## InPt3Ca3 (Cmcm, #63)
DFT-r2SCAN results
D(EF) with spin-orbit interaction: 0.37 per eV per atom

## IrPbK3O6 (R-3c, #167)
DFT-r2SCAN results
G-modulus: 28.7 GPa
elastic modulus: 72.6 GPa
Poisson's ratio: 0.26
ρ_calc: 5.67 g/cm³
hydrostatic bulk modulus: 46.8 GPa
universal anisotropic index: 1.6

## Cm2SiI2 (P-3m1, #164)
r2SCAN+rVV10 results
g(EF): 0.12 per eV per atom

## ScCaAsO (Pmma, #51)
DFT-r2SCAN results
remark: elastically unstable
ρ_calc: 3.54 g/cm³

## V3O4F2 (P-1, #2)
r2SCAN+U shifted to the HSE06 gap results
calculated optical absorption onset relative to Eg: 0.05 eV
E_onset (direct absorption, α = 10/μm): 1.88 eV
α_dir(589 nm): 24 per μm
ideal solar cell efficiency η (thickness L = 0.5 μm, direct absorption): 26.4 %

## Pd3RhBa2Ge4 (P-4m2, #115)
DFT-r2SCAN results
interband imaginary permittivity ε″ at 0.5 eV: 44
interband imaginary permittivity ε″ at 0.75 eV: 35
interband imaginary permittivity ε″ at 1 eV: 42
interband imaginary permittivity ε″ at 1.25 eV: 24
interband imaginary permittivity ε″ at 1.5 eV: 20
interband imaginary permittivity ε″ at 2 eV: 11

## Ga3Au5Sr2 (P-4m2, #115)
DFT-r2SCAN results
g(EF): 0.26 per eV per atom

## CaPdO3 (Cmcm)
DFT-HSE06 results
calculated band gap: 2.50 eV

## LaRhAsN (P4/nmm)
DFT-r2SCAN results
Re(ε) at 633 nm: 6.9
imaginary part of the dielectric constant at a wavelength of 633 nm: 7.2

## PbCu4As3O12 (P-1, #2)
DFT-r2SCAN results
B/G: 2.20
longitudinal sound velocity vL: 4.73 km s⁻¹
shear wave velocity: 2.51 km s⁻¹
average speed of sound: 2.81 km s⁻¹
T_Debye: 361 K
minimum phonon thermal conductivity: 1.0 W/mK

## Al2Pt4Pd3 (C2/m, #12)
DFT-r2SCAN results
average QTAIM atomic volume of Pd: 15.3 Å3
average QTAIM atomic volume of Pt: 18.8 Å3
average QTAIM atomic volume of Al: 5.7 Å3

## C9H20ClO3PV (P-1, #2)
DFT-HSE06 results
calculated minimum vertical gap between the valence and conduction bands: 4.53 eV

## Ca3Au (Cmcm)
DFT-r2SCAN results
unscreened Drude plasma frequency ħω_p: 3.66 eV
minimum principal-axis bare plasma energy ħω_p,min: 3.25 eV
position of the lowest plasmon resonance: 3.91 eV
width of the transparency window above the plasmon: 0.00 eV
localized surface plasmon resonance quality factor −ε1/ε2 at 633 nm: 1.1
total solar absorptance of an opaque surface: 28 %

## H2S (Pbcm, #57)
r2SCAN+rVV10 results
energy separation ΔE to the next valence band: 0.00 eV

## NpTbPo4 (Imm2, #44)
r2SCAN+rVV10 results
nearest-neighbour spacing d(Po–Po): 3.14 Å
shortest Tb–Po bond length: 3.14 Å
shortest Np–Po bond length: 3.18 Å

## Zr2Ni3Sn2 (R3m)
DFT-HSE06 results
calculated band gap: 0.00 eV